Calculated properties

Within GGA-PBE, trigonal Ga2Al2Sb3P (P3m1) (under biaxial strain of +3% in the (0001) plane) (remark: doubtful: it includes the strain energy of another functional's geometry) is found to have a ΔE vs. the undeformed cell of 2.817 meV atom⁻¹.
Within GFN1-xTB (tight binding), orthorhombic HfTi3O8 (Immm) (under biaxial strain of +2.25% in the (001) plane) (remark: doubtful) is found to have an electron effective mass of 1.43 m0.